Relaxed structures from a DFT study of B at the Σ27 (115)[1-10] symmetric tilt grain boundary in fcc Cu

They can include metastable forms and reference structures, such as a clean host or a free molecule. Learned potentials proposed many of the starting structures, and made any amorphous part.

A bicrystal and its third vector (BCu216), relaxed in r2SCAN:
217
Lattice="7.5851 0 0 0 13.1378 -0.0041 0 -0.0078 25.0399" pbc="T T T"
Cu 2.515 7.586 0.29
Cu 5.045 7.586 0.29
Cu 7.573 7.586 0.289
Cu 1.251 2.949 0.702
Cu 6.309 2.949 0.702
Cu 3.78 2.95 0.703
Cu 1.252 5.517 1.003
Cu 3.78 5.519 1.009
Cu 6.309 5.517 1.003
Cu 2.517 10.689 0.969
Cu 5.044 10.689 0.969
Cu 7.573 10.693 0.966
Cu 1.252 12.776 1.394
Cu 3.78 12.773 1.397
Cu 6.308 12.776 1.394
Cu 1.251 8.71 2.068
Cu 3.781 8.708 2.07
Cu 6.31 8.71 2.068
Cu 2.517 1.587 2.276
Cu 5.043 1.587 2.276
Cu 7.573 1.589 2.276
Cu 2.514 4.086 2.62
Cu 5.047 4.086 2.62
Cu 7.573 4.092 2.622
Cu 2.512 6.672 3.012
Cu 5.05 6.672 3.012
Cu 7.574 6.675 3.013
Cu 1.252 10.97 3.099
Cu 3.781 10.968 3.103
Cu 6.31 10.97 3.099
Cu 1.252 0.133 3.814
Cu 3.781 0.131 3.818
Cu 6.31 0.133 3.814
Cu 1.252 2.545 4.226
Cu 3.781 2.54 4.228
Cu 6.31 2.545 4.226
Cu 2.513 9.149 4.207
Cu 5.049 9.149 4.207
Cu 7.574 9.15 4.209
Cu 1.251 4.977 4.598
Cu 3.781 4.968 4.586
Cu 6.311 4.977 4.598
Cu 3.782 7.326 5.218
Cu 2.511 11.633 5.173
Cu 5.051 11.633 5.172
Cu 7.574 11.63 5.173
Cu 1.246 7.336 5.258
Cu 6.318 7.336 5.258
Cu 2.513 0.911 5.812
Cu 5.05 0.911 5.812
Cu 7.574 0.906 5.813
Cu 2.517 3.287 6.239
Cu 5.046 3.287 6.238
Cu 7.574 3.281 6.243
Cu 1.246 9.869 6.285
Cu 3.782 9.887 6.262
Cu 6.317 9.869 6.284
Cu 2.527 5.664 6.653
Cu 5.037 5.664 6.653
Cu 7.575 5.659 6.675
Cu 3.782 12.405 7.24
Cu 2.539 8.091 7.298
Cu 5.026 8.091 7.298
Cu 1.251 12.389 7.252
Cu 6.313 12.389 7.252
Cu 7.575 8.081 7.375
Cu 1.252 1.598 7.891
Cu 3.782 1.608 7.883
Cu 6.313 1.598 7.891
Cu 3.783 4.036 8.248
Cu 1.256 4.02 8.257
Cu 6.309 4.02 8.257
Cu 2.531 10.618 8.334
Cu 5.034 10.617 8.334
Cu 7.575 10.611 8.359
Cu 1.334 6.419 8.647
Cu 6.232 6.419 8.648
Cu 3.783 6.441 8.677
Cu 3.783 8.746 9.408
Cu 1.336 8.794 9.397
Cu 6.23 8.793 9.397
Cu 2.52 13.038 9.499
Cu 5.046 13.038 9.499
Cu 7.575 13.051 9.508
B 7.576 7.357 9.839
Cu 2.519 2.468 9.864
Cu 5.047 2.468 9.864
Cu 7.576 2.504 9.87
Cu 2.539 4.948 10.215
Cu 5.028 4.948 10.215
Cu 7.576 5.04 10.21
Cu 1.255 11.008 10.497
Cu 3.783 10.995 10.488
Cu 6.311 11.008 10.498
Cu 3.784 6.891 11.145
Cu 1.353 6.87 11.224
Cu 6.214 6.87 11.225
Cu 1.255 1.077 11.513
Cu 3.783 1.063 11.512
Cu 6.311 1.077 11.513
Cu 7.576 8.935 11.518
Cu 2.542 9.006 11.57
Cu 5.026 9.006 11.57
Cu 1.249 3.624 11.777
Cu 3.784 3.59 11.787
Cu 6.319 3.624 11.777
Cu 2.52 12.149 12.254
Cu 5.047 12.149 12.254
Cu 7.576 12.158 12.25
Cu 2.537 5.518 12.861
Cu 5.03 5.518 12.861
Cu 7.576 5.545 12.858
Cu 1.242 10.172 13.224
Cu 6.326 10.172 13.224
Cu 3.784 10.191 13.259
Cu 2.516 2.472 13.502
Cu 5.051 2.472 13.502
Cu 7.576 2.473 13.496
Cu 3.784 7.624 13.532
Cu 1.259 7.613 13.579
Cu 6.309 7.613 13.579
Cu 1.255 0.378 13.917
Cu 3.784 0.374 13.92
Cu 6.313 0.378 13.917
Cu 1.254 4.438 14.637
Cu 6.313 4.438 14.637
Cu 3.784 4.423 14.652
Cu 2.512 11.557 14.803
Cu 5.056 11.557 14.803
Cu 7.576 11.556 14.8
Cu 2.521 9.056 15.168
Cu 5.046 9.056 15.168
Cu 7.576 9.058 15.167
Cu 1.255 2.171 15.632
Cu 3.783 2.163 15.636
Cu 6.312 2.171 15.632
Cu 2.524 6.471 15.569
Cu 5.042 6.471 15.569
Cu 7.576 6.472 15.576
Cu 1.254 13.012 16.345
Cu 3.783 13.006 16.345
Cu 6.312 13.012 16.345
Cu 2.517 3.979 16.766
Cu 5.049 3.979 16.766
Cu 7.575 3.985 16.762
Cu 1.254 10.606 16.764
Cu 3.783 10.606 16.763
Cu 6.312 10.606 16.764
Cu 1.254 8.173 17.145
Cu 3.783 8.172 17.147
Cu 6.311 8.173 17.145
Cu 2.518 1.509 17.71
Cu 5.047 1.509 17.71
Cu 7.575 1.512 17.709
Cu 1.255 5.809 17.788
Cu 3.782 5.807 17.792
Cu 6.309 5.809 17.788
Cu 2.518 12.242 18.353
Cu 5.047 12.242 18.353
Cu 7.575 12.243 18.353
Cu 1.252 3.262 18.826
Cu 3.782 3.264 18.824
Cu 6.312 3.262 18.826
Cu 2.518 9.859 18.776
Cu 5.047 9.859 18.776
Cu 7.575 9.859 18.777
Cu 2.517 7.474 19.213
Cu 5.047 7.474 19.213
Cu 7.574 7.474 19.213
Cu 1.253 0.766 19.799
Cu 3.782 0.765 19.799
Cu 6.31 0.766 19.798
Cu 2.517 5.053 19.868
Cu 5.046 5.053 19.868
Cu 7.574 5.053 19.867
Cu 1.254 11.549 20.423
Cu 3.782 11.548 20.422
Cu 6.31 11.549 20.422
Cu 1.253 9.113 20.786
Cu 3.781 9.112 20.785
Cu 6.31 9.113 20.786
Cu 2.518 2.559 20.891
Cu 5.045 2.559 20.891
Cu 7.574 2.558 20.894
Cu 1.252 6.7 21.211
Cu 3.781 6.699 21.212
Cu 6.31 6.7 21.211
Cu 2.517 0.112 22.043
Cu 5.045 0.112 22.043
Cu 7.574 0.113 22.042
Cu 1.253 4.407 21.95
Cu 3.781 4.407 21.952
Cu 6.309 4.407 21.95
Cu 2.517 10.659 22.39
Cu 5.045 10.659 22.39
Cu 7.574 10.66 22.39
Cu 2.516 8.163 22.736
Cu 5.045 8.163 22.736
Cu 7.573 8.163 22.736
Cu 1.253 2.159 23.03
Cu 3.78 2.158 23.029
Cu 6.308 2.159 23.03
Cu 1.252 6.235 23.644
Cu 3.78 6.235 23.646
Cu 6.309 6.235 23.644
Cu 1.253 12.05 24.035
Cu 6.308 12.05 24.035
Cu 3.781 12.05 24.037
Cu 2.516 4.162 24.089
Cu 5.045 4.162 24.089
Cu 7.573 4.161 24.087
Cu 1.252 9.513 24.309
Cu 3.78 9.512 24.308
Cu 6.309 9.513 24.309
Cu 2.517 0.965 24.759
Cu 5.043 0.965 24.759
Cu 7.573 0.965 24.757

A bicrystal and its third vector (BCu72), relaxed in r2SCAN:
73
Lattice="2.5284 0 0 0 13.1378 -0.0079 0 -0.0151 25.0113" pbc="T T T"
Cu 2.526 7.487 0.436
Cu 1.262 2.742 0.548
Cu 1.262 5.276 0.825
Cu 2.526 10.26 1.097
Cu 1.262 12.43 1.418
Cu 2.526 1.345 2.16
Cu 2.526 3.815 2.457
Cu 1.262 8.442 2.456
Cu 2.526 6.292 2.777
Cu 1.262 10.784 3.208
Cu 1.262 13.114 3.776
Cu 1.262 2.356 4.111
Cu 1.262 4.744 4.424
Cu 2.526 9.209 4.627
Cu 1.262 7.128 4.818
Cu 2.526 11.614 5.265
Cu 2.526 0.87 5.776
Cu 2.526 3.219 6.11
Cu 2.526 5.606 6.421
Cu 1.262 10.073 6.682
Cu 2.526 8.014 6.865
Cu 1.262 12.524 7.319
Cu 1.262 1.687 7.873
Cu 1.262 4.089 8.074
Cu 1.262 6.519 8.386
Cu 2.526 10.932 8.618
Cu 1.262 8.887 9.109
Cu 2.526 0.099 9.665
Cu 2.526 2.66 9.823
B 2.526 7.365 9.845
Cu 2.526 5.097 9.976
Cu 1.262 11.042 10.683
Cu 1.262 6.677 11.374
Cu 2.526 8.897 11.397
Cu 1.262 1.415 11.587
Cu 1.262 3.912 11.73
Cu 2.526 12.461 12.245
Cu 1.262 10.328 13.061
Cu 2.526 5.55 13.211
Cu 1.262 7.829 13.497
Cu 2.526 2.904 13.62
Cu 1.262 0.696 13.927
Cu 2.526 11.765 14.67
Cu 1.262 4.667 15.149
Cu 2.526 9.315 15.055
Cu 2.526 6.827 15.457
Cu 1.262 2.32 15.742
Cu 1.262 -0.003 16.316
Cu 1.262 10.769 16.675
Cu 1.262 8.376 17.051
Cu 2.526 3.902 17.207
Cu 1.262 5.976 17.495
Cu 2.526 1.503 17.805
Cu 2.526 12.263 18.323
Cu 2.526 9.903 18.694
Cu 2.526 7.507 19.064
Cu 1.262 3.077 19.205
Cu 2.526 5.108 19.565
Cu 1.262 0.639 19.876
Cu 1.262 11.452 20.395
Cu 1.262 9.034 20.672
Cu 2.526 2.293 21.139
Cu 1.262 6.618 21.058
Cu 1.262 4.323 21.723
Cu 2.526 13.046 22.125
Cu 2.526 10.494 22.336
Cu 2.526 8.039 22.6
Cu 1.262 1.987 23.166
Cu 1.262 6.175 23.559
Cu 2.526 4.063 23.894
Cu 1.262 11.736 24.071
Cu 1.262 9.276 24.248
Cu 2.526 0.63 24.759
